## amorphous InGaO_x (In/Ga = 1/1), In atom (bonded to 5 O and 1 H; to 5 O without the defect; 2.29 Å from the defect) at interstitial H (charge -1; as H on metal; nearest metals Ga at 1.5 Å, In at 2.3 Å, Ga at 3.2 Å, In at 3.3 Å and Ga at 3.3 Å)
r²SCAN results
remark: not checked against measurements; a learned potential made the glass; usually not the lowest form at this charge; without the cell's charged background, about 0.2 eV higher per unit of positive charge; with the core hole its sign may differ
initial-state In 1s core-level binding energy shift relative to the In average in the defect-free film: 0.37 eV
In 1s BE shift (initial state only, same atom, defective minus pristine): -0.14 eV

## thermal ALD of NiSi on Ni/Si-terminated NiSi(010) (axes b < a < c) from Ni(CH2CHCH2)Cp, then SiCl4, then H2, doses: 10 Pa for 2 s then 100 Pa for 10 s then 100 Pa for 10 s, with 5 s purges
a mean-field microkinetic model on optB88-vdW//rev-vdW-DF2 (worse than guessing on published processes) results
remark: this model missed its lab check; growth from the precursor alone may be false; the precursor already loosens a ligand as it lands; the model has no sink for the precursor's carbon, so any that stays limits growth; saturation is unsure, as dense layers rebuild the surface; self-limited growth, off the film's composition, with solid C favoured
net Ni deposition per ALD cycle at 100 °C: 0.47 atoms/nm²
net Si deposition per ALD cycle at 100 °C: 0.00 atoms/nm²
net Ni deposition per ALD cycle at 300 °C: 2.1 atoms/nm²
net Si deposition per ALD cycle at 300 °C: 0.0097 atoms/nm²

## hydrolysis of the Ge–O bond of Ge(OH)3-OSiH3 (a cluster model of SiGe oxide) in aqueous solution, without additional explicit water molecules, etchant 1 mol L⁻¹, direct path (no adduct)
ωB97M-V/C-PCM//B3LYP-D4 results
remark: this method missed its lab check; the change with temperature is unreliable
log10 of the pseudo-first-order Eyring rate constant per bond in s⁻¹ at 80 °C in pure water: -3.3
log10 of the pseudo-first-order Eyring rate constant per bond in s⁻¹ at 160 °C in pure water: -1.3

## F/AlN(0001) at θ = 0.75 F per surface Al, C atom (bonded to 2 O and C) of intact adsorbed acetic acid, surface coverage 1.00 nm⁻²
r2SCAN on r2SCAN+rVV10 geometries results
remark: the slab has an unscreened polarization field; a bond of the surface opens; less sure, as electrons probably drifted into a level that the hole pulls down
final-state Bader charge of C, including the core-hole charge: 0.50 e
Bader electrons gained by the adsorbate upon core-hole creation (overestimates the charge transfer): 0.41

## perovskite CaTiO3 with 1 Ti replaced by C in a supercell of 8 formula units, stress-free P1 structure
HSE06 on r2SCAN+rVV10 geometries results
remark: not checked against measurements
computed bandgap energy: 4.15 eV

## aqueous oxidation of the Si-H bond of SiH2(NH2)-H (a cluster model of hydrogen-rich nitride or polysilazane) by peracetic acid, 3 more waters included explicitly, 1 mol dm⁻³ etchant, oxidation proceeds stepwise
ωB97M-V/SMD//B3LYP-D4 results
remark: this method missed its lab check; the change with temperature is unreliable; probably overstates the barrier, as another protonated group would leave first
effective activation Gibbs energy at 80 °C (maximum rise above the lowest preceding minimum, reactants included): 69.1 kJ/mol
decadic logarithm of the Eyring–Polanyi rate per bond in s⁻¹ at 80 °C with etchant at 1 mol dm⁻³: 2.6

## the aqueous cleavage of the Si-N bond of SiF2-NH in the ring SiF2NH(SiH2NH)3 (a cluster model of silicon nitride) by HF with H3O⁺, 3 further explicit waters, etchant at 1 mol/L, its parts already together, associative path
LC-ωPBE-D3(BJ)/SMD//B3LYP-D4 results
remark: this method missed its lab check; no saddle was found, so a constrained structure stands in for it
G_rel of the 3rd TS (Si-N bond-breaking step, T = 25 °C, zero at isolated reactants): 4.4 kJ/mol

## a shorted capacitor of polar (Pca21) HfO2 (111) between Ru(0001) electrodes, 6 cation planes thick, hcp Ru strained to fit the film, abrupt single-domain model, polarization counted from cubic fluorite, polarized from bottom to top, with one O vacancy just under cation plane 2 from the bottom (by its place in the cubic fluorite), on a site that is fourfold in the bulk, one per 45 Å², neutral cell
r2SCAN+rVV10 results
remark: not checked against measurements; includes a local reversal of the film's polarization
uncorrected vacancy formation energy referenced to O2 at 0 K: 6.52 eV

## indium gallium zinc oxide (R3m), Si_O defect, ordered model, O site with 1×Zn + 3×In coordination, q = +4 e, Si moves off the site into a vacancy-plus-interstitial-like geometry, carrier scattering neglected, average over directions
PBEsol (partly with r2SCAN force constants) + T-matrix and Boltzmann transport results
remark: the same calculation in r2SCAN missed its lab check on dopants that give free carriers; the defect's scattering is probably a little low; rough, as it's largely extrapolated to long waves; the real, disordered material conducts heat much less well; rough, as an atom is too loosely held to be harmonic
lattice thermal conductivity at 300 K for a defect concentration of 1 × 10²¹ cm⁻³: 4.46 W/mK

## α-cristobalite SiO2(101) surface with 4.9 single silanol groups per nm², O atom (in C5H15N2O3Sn; bonded to C and O) of the adsorbed product of the step O-SnMe(NMe2)2* + O3 → O-Sn(NMe2)2(OOOMe)* (earlier: SnMe(NMe2)3 binds at O-H and loses NMe2 as HNMe2), surface coverage 0.61 nm⁻²
PBEsol ΔSCF on r2SCAN+rVV10 geometries results
remark: its lab check passed, but had no case like this; the product may have lower forms
O 1s binding energy (referenced to the vacuum level of the adsorbate-free surface, calibrated to one measured line): 539.72 eV
EB(O 1s) − EB(substrate O 1s): 1.77 eV

## W–O bond cleavage in WO2(OH)-OWO2OH (a cluster model of WO3) by HF in aqueous solution, 1 M etchant, 6 more waters treated explicitly, bond from the metal to the incoming group forms first
ωB97M-V/SMD//B3LYP-D4 results
remark: this method missed its lab check; includes the metal's uptake of water; the metal may hold too few waters; forms with a further bridge, which can be much lower, were left out
electronic energy of the pre-reaction complex with respect to the separated reactants: -140.0 kJ/mol
electronic energy change from the isolated reactants to the first TS (tungsten–fluorine bond formation and hydrogen transfer): -123.8 kJ/mol
ΔE_elec(separated reactants → IM1, bond unbroken, new metal-bound group other than H2O): -185.4 kJ/mol
electronic energy change from the isolated reactants to transition state 2 (hydrogen transfer): -133.3 kJ/mol
relative electronic energy of intermediate 2 with the bond uncleaved and a new ligand other than water at the metal center (separated reactants = 0): -157.8 kJ/mol
electronic energy of TS3 (W-O bond cleavage) relative to the separated reactants: -120.7 kJ/mol

## acetylacetone (enol) adsorbed on hydroxylated monoclinic ZrO2(-111), with 2.3 terminal OH, 2.3 bridging OH and 2.3 H2O per nm², not dissociated, surface concentration 0.75E14 cm-2
r2SCAN+rVV10 results
remark: at best metastable, as a reacted form is lower in r2SCAN+rVV10
E_def(surface): 0.24 eV
molecular deformation energy on adsorption: 0.13 eV
adsorbate-slab interaction energy, excluding deformation energies: -1.62 eV
nonlocal dispersion contribution to the adsorption energy: -0.43 eV

## gas-phase protolysis Cu(hfac)(cod) + CH3OH → Cu(CH3O)(cod) + Hhfac, Hhfac: hexafluoroacetylacetone (enol), cod: 1,5-cyclooctadiene, hfac: hexafluoroacetylacetonate
r2SCAN-D4//ωB97X-D3(BJ) results
remark: the same calculation in ωB97M-V missed its lab check on transition metals' reaction enthalpies
reaction enthalpy ΔHr (298 K): 146.7 kJ/mol

## acid dissociation [Ru(H2PO4)2(H2O)4]⁺ ⇌ [Ru(H2PO4)2(OH)(H2O)3] + H⁺ in water, ligand, in any protonation state: phosphate
ωB97M-V/C-PCM//B3LYP-D4 with no outer waters and a literature proton hydration energy results
remark: the same calculation in ωB97M-V/SMD missed its lab check
negative base-10 logarithm of the acid dissociation constant at 25 °C: -2.6

## O vacancy with added H near the Al2O3/As-terminated GaAs(001) interface, located 1.8 Å into the amorphous Al2O3 film from interface 1, the upper As-terminated (001) GaAs surface
HSE06 results
remark: one site in one model; not checked against measurements
binding energy of H relative to an interstitial H 4.4 Å into the amorphous Al2O3, EF at the valence-band maximum of GaAs (positive = bound): 0.41 eV
E_bind(H) referenced to H interstitial 4.4 Å deep in a-Al2O3, EF = (EV + EC)/2 of GaAs, positive for binding: 0.11 eV
H binding energy (positive if bound) relative to interstitial H 4.4 Å into amorphous Al2O3, Fermi level at the CBM of GaAs: 0.11 eV

## cleavage of SiH2(NH2)-SiH3 at its Si-Si bond by HF in water, as a cluster model for silicon-rich nitride, 3 added explicit waters, c(etchant) = 1 mol/L, along the associative path
PBE0-D3(BJ)/SMD//B3LYP-D4 results
remark: this method missed its lab check; in ωB97M-V/SMD it lies below a neighboring minimum, so is no barrier from that side; a structure keeps a stray imaginary mode
Gibbs energy of the Si–O bond-forming transition state (TS2) at 25 °C measured from the reactants at infinite separation: 11.1 kJ/mol

## elementary step CH3C(CH3)NCCH3* → CH3C(CH2)NCCH3* + H* on the Al/Cu-terminated θ-CuAl2(101) surface
RPBE//rev-vdW-DF2 results
remark: not checked against measurements
reaction energy for separately adsorbed reactants and products: 0.30 eV

## TiN/Al0.67Sc0.33N/TiN stack in short circuit ((0001)-oriented wurtzite film, Ti-terminated (111) electrodes), 8 cation planes thick, ordered alloy with zigzag chains of the rarer cation, rock-salt TiN strained to fit the film, abrupt single-domain model, polarized from bottom to top, with one added N atom in the bottom electrode, one per 55 Å², neutral cell
LDA on r2SCAN+rVV10 geometries results
remark: not checked against measurements; the electrode is strained by up to 5.6%; an electrode reconstructed; the added atom left the layer that it was put in
E_f of the added N vs. N2 at 0 K (uncorrected): 4.84 eV

## amorphous InZnO_x (In/Zn = 5/1), O atom (bonded to 3 In and 1 Zn; 3.72 Å from the defect) at an O vacancy holding one H (charge +1; as H on metal; the missing O was bonded to 2 In and 1 Zn; nearest metals Zn at 1.9 Å, In at 2.2 Å, In at 2.5 Å, Zn at 3.2 Å and In at 3.2 Å)
LAK on r2SCAN geometries results
remark: such values missed their lab check; a learned potential made the glass; the sign means little, as η is near 1
¹⁷O quadrupolar coupling constant C_Q: -3.03 MHz

## amorphous In-Ga-Zn oxide (In:Ga:Zn = 2:1:3), Zn atom (bonded to 4 O; 3.69 Å from the defect) at interstitial H (charge +1; as a hydroxyl; nearest metals In at 2.6 Å, Ga at 2.6 Å, In at 2.7 Å, In at 3.1 Å and In at 3.2 Å)
r²SCAN results
remark: not checked against measurements; a learned potential made the glass; includes a lasting rearrangement of the glass; without the cell's charged background, about 0.2 eV higher per unit of positive charge; with the core hole its sign may differ
initial-state Zn 1s core-level binding energy shift relative to the Zn average in the defect-free film: -0.01 eV
Zn 1s BE shift (initial state only, same atom, defective minus pristine): 0.06 eV

## reaction Zr(N(CH3)2)3(Cp)* → Zr(cyclo[CCHCHCHCH])(N(CH3)2)3* + H* on Al-terminated D023-ZrAl3(110)
RPBE//rev-vdW-DF2 results
remark: this method puts whole depositions too far uphill
reaction energy for separately adsorbed reactants and products: -0.34 eV

## alpha-aluminum oxide, (O_i + Hf_Al) complex, charge -1, atom: O with 3 Al at 1.87 to 2.01 Å, 1 Hf at 1.98 Å and 4 O at 2.14 to 2.42 Å, part of the defect
r²SCAN results
ground-state Bader charge of O: -1.51 e
change in O Bader charge relative to the perfect crystal: 0.16 e

## amorphous In-Ga-Zn oxide (In:Ga:Zn = 2:3:1), O atom (bonded to 3 In and 1 Zn; 2.61 Å from the defect) at an O vacancy holding one H (charge +1; as H on metal; the missing O was bonded to 3 In and 1 Ga; nearest metals In at 2.3 Å, In at 2.4 Å, Ga at 2.4 Å, In at 2.5 Å and Ga at 2.8 Å)
r²SCAN results
remark: not checked against measurements; a learned potential made the glass; without the cell's charged background, about 0.2 eV higher per unit of positive charge; with the core hole its sign may differ
initial-state O 1s core-level binding energy shift relative to the O average in the defect-free film: 0.45 eV
O 1s BE shift (initial state only, same atom, defective minus pristine): 0.23 eV

## a-Ga2O3, Ga atom (neighbours O at 1.83, 1.88, 1.89 and 1.89 Å; H at 2.19 Å; nearest metal Ga at 2.82 Å; 2.07 Å from the defect) at an O vacancy holding one H (charge 0; as H on metal; the missing O was bonded to 3 Ga; nearest metals Ga at 1.9 Å, Ga at 2.1 Å, Ga at 2.1 Å, Ga at 3.1 Å and Ga at 3.6 Å)
HSE06 on r2SCAN geometries results
remark: not checked against measurements; a learned potential made the glass; this method's Ga and In couplings were 30 to 70% too small in two measured radicals; the isotropic part lacks core polarization; this form is never the stable one in HSE06
isotropic average Tr(A)/3 of the ⁶⁹Ga hyperfine tensor: 267 MHz
principal value of A(⁶⁹Ga) with the smallest magnitude: 262 MHz
intermediate-magnitude ⁶⁹Ga A-tensor principal component: 262 MHz
gallium-69 principal hyperfine parameter A of largest magnitude: 279 MHz